Simulation summary

r2SCAN+rVV10 predicts that ordered SnMoS₀.₅Se₃.₅ (P3m1) (lattice fixed to that of Ti₂Mo₂SSe₇) has an electronic DOS in a window of about ±0.4 eV centered on the Fermi energy of 0.307 states/eV per atom.
r²SCAN gives Ag₃GaIn₂Pd₃Pt₃ (Cmm2) an electronic DOS in a window of about ±0.4 eV centered on the Fermi energy of 0.282 states/eV per atom, a G_Hill of 43.21 GPa, a Young's modulus E in the Hill approximation of 118.2 GPa, a highest Γ-point phonon frequency of the simulation cell of 197.3 cm-1, an enthalpy of mixing ΔH_mix from the P4mm end members PtPdAgGa and PtPdAgIn of 19.81 meV atom⁻¹ and a Hill-averaged Poisson ratio of 0.368.
WC gives Au₃Pd (Fmmm) an electronic DOS in a window of about ±0.4 eV centered on the Fermi energy of 0.346 states/eV per atom.
LAK gives ordered Zr₃.₅Ti₀.₅CN (Imm2) an electronic DOS in a window of about ±0.4 eV centered on the Fermi energy of 0.533 states/eV per atom.